Simulation summary

When tetragonal FeCuSe₂ (space group P4̄2m) is calculated with HSE06 hybrid DFT, the calculated smallest direct gap is 1.64 eV.
We ran HSE06 hybrid DFT on Pb3O4 (space group P42/mbc) and found that its calculated smallest direct gap is 2.16 eV, its calculated E_gap with SO coupling is 2.04 eV and its calculated minimum direct band gap with spin-orbit coupling is 2.08 eV. As measured, it has a band gap of 2.1 eV (n-type).
We ran HSE06 hybrid DFT on tetragonal C₁₄H₁₈Cl₂HgN₂ (space group P4̄b2) and found that its calculated smallest direct gap is 4.35 eV, its calculated E_gap with SO coupling is 4.05 eV and its calculated minimum direct band gap with spin-orbit coupling is 4.30 eV.
When monoclinic UAc₂Sr₃N₆ (space group C2/m) is calculated with r2SCAN meta-GGA, the calculated smallest direct gap is 1.37 eV and the calculated E_gap with SO coupling is 1.14 eV.
We ran HSE06 hybrid DFT on double perovskite TaInCa₂O₆ and found that its calculated smallest direct gap is 5.85 eV, its calculated E_gap with SO coupling is 5.62 eV and its calculated minimum direct band gap with spin-orbit coupling is 5.82 eV.
We ran HSE06 hybrid DFT on TlEuI3 (space group Cmcm) and found that its calculated smallest direct gap is 2.89 eV.
We ran HSE06 hybrid DFT on orthorhombic CdCeCsS₃ (space group Cmcm) and found that its calculated smallest direct gap is 3.46 eV.
We ran r2SCAN meta-GGA on Fr2KCrH6 (space group Fm-3m) and found that its calculated smallest direct gap is 3.34 eV and its calculated E_gap with SO coupling is 3.30 eV.
When triclinic BiAs₂S₄ (space group P1) is calculated with HSE06 hybrid DFT, the calculated smallest direct gap is 1.95 eV, the calculated E_gap with SO coupling is 1.36 eV and the calculated minimum direct band gap with spin-orbit coupling is 1.48 eV.
When Cu3Zn3(AsO4)4 (space group P21/c) is calculated with HSE06 hybrid DFT, the calculated smallest direct gap is 3.92 eV.
We ran r2SCAN+rVV10 on KAuCl3 (space group P21/c) and found that its calculated smallest direct gap is 0.73 eV and its calculated E_gap with SO coupling is 0.60 eV.
We ran HSE06 hybrid DFT on triclinic TcAg₂TlCl₈ (space group P1̄) and found that its calculated smallest direct gap is 0.85 eV.
When fluorite-type MnF₂ is calculated with HSE06 hybrid DFT, the calculated smallest direct gap is 5.30 eV. In the lab, MnF2 (rutile, P42/mnm) shows a band gap of 9.0 eV.
We ran HSE06 hybrid DFT on monoclinic IrTl₂Br₂F₄ (space group C2/m) and found that its calculated smallest direct gap is 1.67 eV.
We ran HSE06 hybrid DFT on Fr2NaGaCl6 (space group Fm-3m) and found that its calculated smallest direct gap is 4.23 eV, its calculated E_gap with SO coupling is 4.20 eV and its calculated minimum direct band gap with spin-orbit coupling is 4.20 eV.
We ran HSE06 hybrid DFT on monoclinic C₃H₉AlCl₂OSi (space group P2₁/c) and found that its calculated smallest direct gap is 6.93 eV and its calculated E_gap with SO coupling is 6.93 eV.